1. amorphous InGaZnO4 (cooled at 3 K/ps), O atom (bonded to 3 In and 1 Ga; 2.84 Å from the defect) at an O vacancy (charge +2; the missing O was bonded to 1 In, 1 Ga and 1 Zn; nearest metals Ga at 2.2 Å, In at 2.3 Å, Zn at 2.3 Å, Zn at 2.7 Å and Zn at 3.2 Å): r2SCAN (remark: such values missed their lab check; a learned potential made the glass) ¹⁷O quadrupole coupling constant (C_Q) -2.46 MHz, EFG asymmetry parameter η 0.28